Simulation summary

Ir₂YK₃O₉ (space group P6₃/mmc) by r2SCAN meta-GGA -> me* (∥ ab) 2.1 mₑ, effective electron mass in the c direction 2.4 mₑ
Ba₂B₆O₁₃H₄ (space group P2₁) by r²SCAN shifted to the HSE06 gap -> optical absorption edge at 1 μm⁻¹ (direct transitions only) 7.88 eV, calculated E_onset − Eg 0.65 eV, optical absorption edge at 10 μm⁻¹ (direct transitions only) 8.55 eV, linear absorption coefficient (direct transitions, 589 nm) 0.00 per μm, η_max of an ideal 0.5 μm thick solar cell (direct transitions only) 0.0 %